[rev-vdW-DF2] Zr(CH3)2Cp2 adsorbed on Si-terminated ZrSi2(021) (axes c < a < b): nearest surface Si distance from adsorbate C = 1.98 Å, nearest surface Zr distance from adsorbate C = 2.83 Å, nearest surface Zr distance from adsorbate H = 2.35 Å, maximum Zr-C bond length within the adsorbate = 2.54 Å, maximum Zr-H bond length within the adsorbate = 2.35 Å, longest intra-adsorbate C-C bond length = 1.43 Å
[rev-vdW-DF2] CH2 adsorbed on Si-terminated NbSi2(10-12) precovered with 7.8 CH3 per nm², 1.53 nm² cell (remark: the surface itself rearranges; an adsorbed state may be short-lived; may include a further rebuilding of the surface): nearest surface Si distance from adsorbate C = 1.88 Å, nearest surface Nb distance from adsorbate C = 2.75 Å, nearest surface Nb distance from adsorbate H = 2.12 Å, maximum C-H bond length within the adsorbate = 1.15 Å
[rev-vdW-DF2] HCN on Si-terminated Mo3Si(110) with 11.8 N atoms per nm² preadsorbed, in-plane cell area 1.35 nm² (remark: the surface itself rearranges; the layer rearranges into a higher form than its reference, and a lower one may exist; the layer has a lower arrangement that the search missed; may include a further rebuilding of the surface): nearest surface Si distance from adsorbate C = 1.82 Å, nearest surface Mo distance from adsorbate C = 2.20 Å, nearest surface Mo distance from adsorbate N = 2.01 Å, carbon–hydrogen bond length in the adsorbate = 1.10 Å, carbon–nitrogen bond length in the adsorbate = 1.41 Å